## Co4Fe4PdPt3Ni4 in C2/m
EAM (force field) results
bulk elastic modulus: 181 GPa

## SnZrS4, two-dimensional (2D) nanosheet
r²SCAN results
ionization potential (IP): 6.99 eV

## perovskite UKO3
r²SCAN results
net magnetic moment μ: 0.20 Bohr magnetons per atom

## VGeO4 in I41md, tetragonal, (1 1 0) facet, 8.9 Å thick
WC results
maximum atom-resolved spin moment: 1.123 μ_B